First-principles data

## film of TiSi2(010) [Cmcm] on rhombohedral GaF3(01-12)
r2SCAN+rVV10 results
shortest film–substrate distance: 1.86 Å
interfacial dipole shift: -3.76 eV

## film of fcc Au(111) on cubic Bi2Sn2O7(110)
r2SCAN+rVV10 results
shortest film–substrate distance: 2.21 Å
interfacial dipole shift: 0.440 eV

## film of fcc Au(111) on zinc-blende ZnTe(110)
r2SCAN+rVV10 results
shortest film–substrate distance: 2.60 Å
interfacial dipole shift: 0.742 eV

## film of rhombohedral PdCoO2(0001) on β-TeO3(0001)
r2SCAN+rVV10 results
shortest film–substrate distance: 1.95 Å

## film of fcc Cu(111) on rhombohedral CdCl2(0001)
r2SCAN+rVV10 results
shortest film–substrate distance: 2.97 Å
interfacial dipole shift: 0.566 eV

## film of cubic TiN(100) on tetragonal Sr2TiO4(001)
r2SCAN+rVV10 results
shortest film–substrate distance: 1.91 Å
interfacial dipole shift: 1.36 eV

## film of fcc Al(100) on tetragonal AgIn5Se8(001)
r2SCAN+rVV10 results
shortest film–substrate distance: 2.59 Å
interfacial dipole shift: -0.444 eV

## Pm-3m MgAg(110) on P63mc GaN(11-20)
r2SCAN+rVV10 results
shortest film–substrate distance: 2.00 Å
interfacial dipole shift: -0.885 eV

## film of cubic CaS(100) on cubic ZnAl2O4(100)
r2SCAN+rVV10 results
shortest film–substrate distance: 2.16 Å
interfacial dipole shift: -1.78 eV

## R32 Ni3Se2(01-12) on I-42d CuAlS2(110)
r2SCAN+rVV10 results
shortest film–substrate distance: 2.27 Å
interfacial dipole shift: -0.396 eV

## film of hexagonal Ru(0001) on monoclinic CaGa4O7(100)
r2SCAN+rVV10 results
shortest film–substrate distance: 2.04 Å
interfacial dipole shift: -0.430 eV

## film of CrB-type NiB(111) on tetragonal SnO2(100), fit 2
r2SCAN+rVV10 results
shortest film–substrate distance: 1.35 Å
interfacial dipole shift: -0.933 eV